Compound & Space group & Method & Remark & Formation energy from the elements [eV/atom] \\
\hline
tetragonal ordered NbMo₂.₅W₀.₅ & I4/mmm, no. 139 & HSE06 & - & -0.11 \\
orthorhombic NbTiSi₂ & Pmc2₁, no. 26 & vdW-DF3-opt1 & doubtful: it includes the strain energy of another functional's geometry & -0.68 \\
hexagonal AlCu₂Sr & P6₃/mmc, no. 194 & r2SCAN & - & -0.26 \\
hexagonal RhBa₂ & P6₃mc, no. 186 & r2SCAN & - & -0.18 \\
trigonal RhCdTlI₆ & P312, no. 149 & PBEsol & - & -0.60 \\
orthorhombic GaCuSTe & I2₁2₁2₁, no. 24 & SCAN & doubtful: it includes the strain energy of another functional's geometry & -0.44 \\
cubic PbSnPd₆ & Fm3̄m, no. 225 & PBEsol & - & -0.42 \\
trigonal ordered In₀.₂₅Ga₀.₇₅As & P3m1, no. 156 & PET-MAD-S 1.6 (machine-learned potential) & - & -0.39 \\
TaTiSi2 & Pmn21 & r2SCAN & - & -0.64 \\
tetragonal Ba₅Sb₂OSe & P4/mmm, no. 123 & MACE-MPA-0 (machine-learned potential) & - & -1.60 \\
orthorhombic Sn₂Hf & Cmcm, no. 63 & LDA & - & -0.31 \\
tetragonal Lu₂SiSe & P4/mmm, no. 123 & optB88-vdW & doubtful: it includes the strain energy of another functional's geometry & -1.26 \\